First-principles data

According to r²SCAN, As2Cr2Sr (#139) has a rms displacement at 298 K (Sr, c) of 0.109 Å, a rms displacement at 298 K (Sr, perpendicular to c) of 0.103 Å, a rms displacement at 298 K (Cr, c) of 0.098 Å, a rms displacement at 298 K (Cr, perpendicular to c) of 0.096 Å, a rms displacement at 298 K (As, c) of 0.102 Å and a rms displacement at 298 K (As, perpendicular to c) of 0.093 Å. According to r²SCAN, As4GeSnZn2 (#82) has a rms displacement at 298 K (As, c) of 0.092 Å and a rms displacement at 298 K (As, perpendicular to c) of 0.092 Å. At the r²SCAN level, ScHfTaO6 (P42nm) shows a rms displacement at 298 K (O, c) of 0.067 Å and a rms displacement at 298 K (O, perpendicular to c) of 0.077 Å. At the r2SCAN+U level, CoGeNiO4 (#74) shows a rms displacement at 298 K (Ni, a) of 0.065 Å, a rms displacement at 298 K (Ni, b) of 0.062 Å, a rms displacement at 298 K (Ni, c) of 0.064 Å, a rms displacement at 298 K (Co, a) of 0.063 Å, a rms displacement at 298 K (Co, b) of 0.068 Å and a rms displacement at 298 K (Co, c) of 0.066 Å.